Calculations on wz-AlN containing substitutional C and O at anion-site fractions of 2.08% and 2.08%, respectively (Al48CN46O supercell, zero stress, monodomain) with r2SCAN (remark: not checked against measurements) yield a stiffness tensor element c11 of 404 GPa, a stiffness tensor element c12 of 139 GPa, a stiffness tensor element c13 of 102 GPa, a stiffness tensor element c33 of 361 GPa and a stiffness tensor element c44 of 122 GPa.
With PBEsol, we obtain for wurtzite-structure GaN containing 16.7 at.% beryllium and 16.7 at.% silicon relative to total cations (single-domain, fully relaxed Ga32Be8Si8N48 supercell, one special quasi-random structure) (remark: not checked against measurements) a stiffness tensor element c11 of 352 GPa, a stiffness tensor element c12 of 119 GPa, a stiffness tensor element c13 of 92 GPa, a stiffness tensor element c33 of 394 GPa and a stiffness tensor element c44 of 101 GPa.
Calculations on wurtzite Zn0.67Mg0.33O containing 8.33 at.% calcium relative to total cations (single-domain, fully relaxed Zn28Mg16Ca4O48 supercell, one special quasi-random structure) with PBEsol (remark: not checked against measurements) yield a stiffness tensor element c11 of 185 GPa, a stiffness tensor element c12 of 111 GPa, a stiffness tensor element c13 of 99 GPa, a stiffness tensor element c33 of 159 GPa and a stiffness tensor element c44 of 39 GPa.
Calculations on wurtzite-phase GaN in which 4.17% vacancies on the cation sublattice are compensated by 4.17% vacancies on the nitrogen sublattice (Ga46N46 supercell, zero stress, monodomain) with PBEsol yield a stiffness tensor element c11 of 293 GPa, a stiffness tensor element c12 of 109 GPa, a stiffness tensor element c13 of 78 GPa, a stiffness tensor element c33 of 310 GPa and a stiffness tensor element c44 of 73 GPa.
Calculations on wurtzite-structure AlN containing 16.7 at.% calcium and 16.7 at.% titanium relative to total cations (single-domain (0001) epitaxial film, +2% biaxial strain, alloy modeled by one Al32Ca8Ti8N48 SQS) with LDA (remark: not checked against measurements) yield a stiffness tensor element c11 of 269 GPa, a stiffness tensor element c12 of 125 GPa, a stiffness tensor element c13 of 116 GPa, a stiffness tensor element c33 of 188 GPa and a stiffness tensor element c44 of 93 GPa.
With LDA, we obtain for wurtzite Al0.75Sc0.25N with substitutional Mg on 12.5% of cations, charge-compensated by N vacancies on 4.17% of the N sublattice (single-domain, fully relaxed Al30Sc12Mg6N46 supercell, one special quasi-random structure) (remark: not checked against measurements) a stiffness tensor element c11 of 266 GPa, a stiffness tensor element c12 of 140 GPa, a stiffness tensor element c13 of 119 GPa, a stiffness tensor element c33 of 165 GPa and a stiffness tensor element c44 of 87 GPa.
Calculations on Al,Ce-codoped polar orthorhombic (Pca2_1) Hf0.5Zr0.5O2 with Al on 12.5% and Ce on 6.25% of the cation sites and compensating vacancies on 3.12% of the O sites (fully relaxed (zero stress), one Hf13Zr13Al4Ce2O62 SQS realization, single ferroelectric domain, Voigt axes 1 ∥ long lattice vector and 3 ∥ P counted from fluorite) with HSE06 (remark: not checked against measurements; the polar phase is strongly distorted) yield a stiffness tensor element c11 of 238 GPa, a stiffness tensor element c22 of 328 GPa, a stiffness tensor element c33 of 338 GPa, a stiffness tensor element c23 of 96 GPa, a stiffness tensor element c13 of 50 GPa and a stiffness tensor element c12 of 77 GPa.
Calculations on Ce-substituted Pca2₁ Hf0.5Zr0.5O2, 6.25% of cation sites (one Hf15Zr15Ce2O64 quasi-random supercell as a single-domain (001) film, equibiaxial strain of -1%, Voigt axes set with 1 on the long axis and 3 on the polarization vector counted from the fluorite structure) with r2SCAN (remark: not checked against measurements) yield a stiffness tensor element c11 of 400 GPa, a stiffness tensor element c22 of 401 GPa, a stiffness tensor element c33 of 403 GPa, a stiffness tensor element c23 of 142 GPa, a stiffness tensor element c13 of 125 GPa and a stiffness tensor element c12 of 168 GPa.
With LDA, we obtain for HfO2:(Si,Ti) in the polar Pca2₁ phase, on 3.12% and 3.12% of cation sites respectively (fully relaxed (zero stress), one Hf30SiTiO64 SQS realization, single ferroelectric domain, Voigt axes 1 ∥ long lattice vector and 3 ∥ P counted from fluorite) (remark: not checked against measurements) a stiffness tensor element c11 of 362 GPa, a stiffness tensor element c22 of 389 GPa, a stiffness tensor element c33 of 396 GPa, a stiffness tensor element c23 of 134 GPa, a stiffness tensor element c13 of 114 GPa and a stiffness tensor element c12 of 134 GPa.
Calculations on wurtzite-structure GaN containing 6.25 at.% magnesium and 2.08 at.% tungsten relative to total cations (single-domain, fully relaxed Ga44Mg3WN48 supercell, one special quasi-random structure) with r2SCAN (remark: not checked against measurements) yield a stiffness tensor element c11 of 340 GPa, a stiffness tensor element c12 of 128 GPa, a stiffness tensor element c13 of 94 GPa, a stiffness tensor element c33 of 360 GPa and a stiffness tensor element c44 of 92 GPa.
With PBEsol, we obtain for Y,Gd-codoped polar orthorhombic (Pca2_1) Hf0.5Zr0.5O2 with Y on 3.12% and Gd on 3.12% of the cation sites and compensating vacancies on 1.56% of the O sites (fully relaxed (zero stress), one Hf15Zr15YGdO63 SQS realization, single ferroelectric domain, Voigt axes 1 ∥ long lattice vector and 3 ∥ P counted from fluorite) (remark: not checked against measurements) a stiffness tensor element c11 of 359 GPa, a stiffness tensor element c22 of 368 GPa, a stiffness tensor element c33 of 363 GPa, a stiffness tensor element c23 of 124 GPa, a stiffness tensor element c13 of 115 GPa and a stiffness tensor element c12 of 145 GPa.
Calculations on Hf0.5Zr0.5O2:Ba (Pca2₁, 3.12% cation-site substitution, 1.56% of O sites vacant for charge balance) (one Zr16Hf15BaO63 quasi-random supercell as a single-domain (111) film, equibiaxial strain of +1%, Voigt axes set with 1 on the long axis and 3 on the polarization vector counted from the fluorite structure) with r2SCAN+rVV10 (remark: not checked against measurements) yield a stiffness tensor element c11 of 341 GPa, a stiffness tensor element c22 of 359 GPa, a stiffness tensor element c33 of 362 GPa, a stiffness tensor element c23 of 115 GPa, a stiffness tensor element c13 of 97 GPa and a stiffness tensor element c12 of 123 GPa.
With LDA, we obtain for wurtzite-structure AlN containing 16.7 at.% zinc and 16.7 at.% hafnium relative to total cations (single-domain (0001) epitaxial film, +3% biaxial strain, alloy modeled by one Al32Zn8Hf8N48 SQS) (remark: not checked against measurements) a stiffness tensor element c11 of 288 GPa, a stiffness tensor element c12 of 125 GPa, a stiffness tensor element c13 of 125 GPa, a stiffness tensor element c33 of 188 GPa and a stiffness tensor element c44 of 106 GPa.
Calculations on wurtzite Al0.83Sc0.17N with La on 8.33% of the cation sites (stress-free, one quasi-random Al36Sc8La4N48 cell, single domain) with r2SCAN+rVV10 (remark: not checked against measurements) yield a stiffness tensor element c11 of 286 GPa, a stiffness tensor element c12 of 143 GPa, a stiffness tensor element c13 of 116 GPa, a stiffness tensor element c33 of 257 GPa and a stiffness tensor element c44 of 85 GPa.
Calculations on wurtzite-structure AlN containing 8.33 at.% zinc and 8.33 at.% hafnium relative to total cations (single-domain (0001) epitaxial film, +3% biaxial strain, alloy modeled by one Al40Zn4Hf4N48 SQS) with r2SCAN (remark: not checked against measurements) yield a stiffness tensor element c11 of 316 GPa, a stiffness tensor element c12 of 104 GPa, a stiffness tensor element c13 of 110 GPa, a stiffness tensor element c33 of 241 GPa and a stiffness tensor element c44 of 119 GPa.
With r2SCAN, we obtain for o-HfO2 (Pca2₁, polar) (ε_biax = -2%, (101) film, monodomain, axes: 1 long, 3 along P (P = 0 in fluorite)) (remark: not checked against measurements) a stiffness tensor element c11 of 431 GPa, a stiffness tensor element c22 of 414 GPa, a stiffness tensor element c33 of 417 GPa, a stiffness tensor element c23 of 143 GPa, a stiffness tensor element c13 of 129 GPa and a stiffness tensor element c12 of 180 GPa.
Calculations on wurtzite BeO containing 33.3 at.% zinc relative to total cations (single-domain, fully relaxed Be32Zn16O48 supercell, one special quasi-random structure) with r2SCAN (remark: not checked against measurements) yield a stiffness tensor element c11 of 324 GPa, a stiffness tensor element c12 of 129 GPa, a stiffness tensor element c13 of 112 GPa, a stiffness tensor element c33 of 346 GPa and a stiffness tensor element c44 of 89 GPa.
Calculations on polar orthorhombic (Pca21) ZrO2 with N on 3.12% of the anion sites and compensating vacancies on 1.56% of the O sites ((001) film at +2% biaxial strain, Zr32O61N2 cell, single domain, axis 1 the long one and 3 along the polarization as counted from fluorite) with LDA (remark: not checked against measurements) yield a stiffness tensor element c11 of 319 GPa, a stiffness tensor element c22 of 368 GPa, a stiffness tensor element c33 of 352 GPa, a stiffness tensor element c23 of 120 GPa, a stiffness tensor element c13 of 102 GPa and a stiffness tensor element c12 of 111 GPa.
Calculations on La,Ce-codoped polar orthorhombic (Pca2_1) HfO2 with La on 12.5% and Ce on 6.25% of the cation sites and compensating vacancies on 3.12% of the O sites (fully relaxed (zero stress), one Hf26La4Ce2O62 SQS realization, single ferroelectric domain, Voigt axes 1 ∥ long lattice vector and 3 ∥ P counted from fluorite) with LDA (remark: not checked against measurements; the polar phase is strongly distorted) yield a stiffness tensor element c11 of 357 GPa, a stiffness tensor element c22 of 389 GPa, a stiffness tensor element c33 of 383 GPa, a stiffness tensor element c23 of 147 GPa, a stiffness tensor element c13 of 131 GPa and a stiffness tensor element c12 of 146 GPa.
With r2SCAN, we obtain for Hf0.5Zr0.5O2:Y (Pca2₁, 6.25% cation-site substitution, 1.56% of O sites vacant for charge balance) (one Hf15Zr15Y2O63 quasi-random supercell as a single-domain (111) film, equibiaxial strain of -3%, Voigt axes set with 1 on the long axis and 3 on the polarization vector counted from the fluorite structure) (remark: not checked against measurements) a stiffness tensor element c11 of 407 GPa, a stiffness tensor element c22 of 409 GPa, a stiffness tensor element c33 of 404 GPa, a stiffness tensor element c23 of 143 GPa, a stiffness tensor element c13 of 148 GPa and a stiffness tensor element c12 of 181 GPa.
Calculations on wurtzite AlN with Ga on 83.3% of the cation sites (stress-free, one quasi-random Ga40Al8N48 cell, single domain) with LDA (remark: not checked against measurements) yield a stiffness tensor element c11 of 370 GPa, a stiffness tensor element c12 of 139 GPa, a stiffness tensor element c13 of 102 GPa, a stiffness tensor element c33 of 408 GPa and a stiffness tensor element c44 of 98 GPa.
With r2SCAN, we obtain for (Mg, Hf)-codoped wurtzite AlN (12.5% and 12.5% of cation sites, respectively) with consecutive basal planes filled in turn by the dopants (Al36Mg6Hf6N48 supercell, zero stress, monodomain) (remark: not checked against measurements) a stiffness tensor element c11 of 337 GPa, a stiffness tensor element c12 of 120 GPa, a stiffness tensor element c13 of 110 GPa, a stiffness tensor element c33 of 320 GPa and a stiffness tensor element c44 of 81 GPa.
Calculations on wurtzite-structure AlN containing 6.25 at.% magnesium and 2.08 at.% molybdenum relative to total cations (single-domain, fully relaxed Al44Mg3MoN48 supercell, one special quasi-random structure) with HSE06 (remark: not checked against measurements) yield a stiffness tensor element c11 of 381 GPa, a stiffness tensor element c12 of 138 GPa, a stiffness tensor element c13 of 109 GPa, a stiffness tensor element c33 of 334 GPa and a stiffness tensor element c44 of 115 GPa.
With r2SCAN+rVV10, we obtain for wurtzite Al0.67Sc0.33N with substitutional Ca on 12.5% of cations, charge-compensated by N vacancies on 4.17% of the N sublattice (single-domain, fully relaxed Al26Sc16Ca6N46 supercell, one special quasi-random structure) (remark: not checked against measurements; linear only in small strains) a stiffness tensor element c11 of 236 GPa, a stiffness tensor element c12 of 133 GPa, a stiffness tensor element c13 of 115 GPa, a stiffness tensor element c33 of 147 GPa and a stiffness tensor element c44 of 89 GPa.
Calculations on wurtzite-structure AlN containing 8.33 at.% calcium and 8.33 at.% silicon relative to total cations (single-domain (0001) epitaxial film, -1% biaxial strain, alloy modeled by one Al40Ca4Si4N48 SQS) with LDA (remark: not checked against measurements) yield a stiffness tensor element c11 of 362 GPa, a stiffness tensor element c12 of 148 GPa, a stiffness tensor element c13 of 118 GPa, a stiffness tensor element c33 of 347 GPa and a stiffness tensor element c44 of 94 GPa.
With r2SCAN+rVV10, we obtain for wurtzite GaN containing 16.7 at.% lanthanum relative to total cations (single-domain (0001) epitaxial film, 0% biaxial strain, alloy modeled by one Ga40La8N48 SQS) (remark: not checked against measurements) a stiffness tensor element c11 of 262 GPa, a stiffness tensor element c12 of 128 GPa, a stiffness tensor element c13 of 104 GPa, a stiffness tensor element c33 of 289 GPa and a stiffness tensor element c44 of 66 GPa.
Calculations on Ti-substituted Pca2₁ ZrO2, 6.25% of cation sites (one Zr30Ti2O64 quasi-random supercell as a single-domain (111) film, equibiaxial strain of +3%, Voigt axes set with 1 on the long axis and 3 on the polarization vector counted from the fluorite structure) with r2SCAN+rVV10 (remark: not checked against measurements; the polar phase is strongly distorted) yield a stiffness tensor element c11 of 181 GPa, a stiffness tensor element c22 of 327 GPa, a stiffness tensor element c33 of 349 GPa, a stiffness tensor element c23 of 93 GPa, a stiffness tensor element c13 of 31 GPa and a stiffness tensor element c12 of 42 GPa.
Calculations on wurtzite-structure AlN containing 16.7 at.% calcium and 16.7 at.% zirconium relative to total cations (single-domain (0001) epitaxial film, +3% biaxial strain, alloy modeled by one Al32Ca8Zr8N48 SQS) with PBEsol (remark: not checked against measurements) yield a stiffness tensor element c11 of 231 GPa, a stiffness tensor element c12 of 112 GPa, a stiffness tensor element c13 of 106 GPa, a stiffness tensor element c33 of 148 GPa and a stiffness tensor element c44 of 92 GPa.
Calculations on La,Al-codoped polar orthorhombic (Pca2_1) Hf0.5Zr0.5O2 with La on 3.12% and Al on 3.12% of the cation sites and compensating vacancies on 1.56% of the O sites (fully relaxed (zero stress), one Hf15Zr15LaAlO63 SQS realization, single ferroelectric domain, Voigt axes 1 ∥ long lattice vector and 3 ∥ P counted from fluorite) with HSE06 (remark: not checked against measurements) yield a stiffness tensor element c11 of 347 GPa, a stiffness tensor element c22 of 369 GPa, a stiffness tensor element c33 of 369 GPa, a stiffness tensor element c23 of 117 GPa, a stiffness tensor element c13 of 97 GPa and a stiffness tensor element c12 of 129 GPa.
With r2SCAN+rVV10, we obtain for ZrO2:(Mg,Nb) in the polar Pca2₁ phase, on 3.12% and 6.25% of cation sites respectively (fully relaxed (zero stress), one Zr29Nb2MgO64 SQS realization, single ferroelectric domain, Voigt axes 1 ∥ long lattice vector and 3 ∥ P counted from fluorite) (remark: not checked against measurements) a stiffness tensor element c11 of 358 GPa, a stiffness tensor element c22 of 379 GPa, a stiffness tensor element c33 of 368 GPa, a stiffness tensor element c23 of 121 GPa, a stiffness tensor element c13 of 101 GPa and a stiffness tensor element c12 of 136 GPa.
With LDA, we obtain for Hf0.5Zr0.5O2:Zn (Pca2₁, 3.12% cation-site substitution, 1.56% of O sites vacant for charge balance) (one Zr16Hf15ZnO63 quasi-random supercell as a single-domain (111) film, equibiaxial strain of 0%, Voigt axes set with 1 on the long axis and 3 on the polarization vector counted from the fluorite structure) (remark: not checked against measurements) a stiffness tensor element c11 of 385 GPa, a stiffness tensor element c22 of 387 GPa, a stiffness tensor element c33 of 381 GPa, a stiffness tensor element c23 of 133 GPa, a stiffness tensor element c13 of 126 GPa and a stiffness tensor element c12 of 155 GPa.
Calculations on wurtzite-type AlN doped with calcium on 2.08% of the cation sites and oxygen on 2.08% of the anion sites (single-domain, fully relaxed Al47CaN47O supercell, one special quasi-random structure) with r2SCAN (remark: not checked against measurements) yield a stiffness tensor element c11 of 392 GPa, a stiffness tensor element c12 of 138 GPa, a stiffness tensor element c13 of 106 GPa, a stiffness tensor element c33 of 366 GPa and a stiffness tensor element c44 of 118 GPa.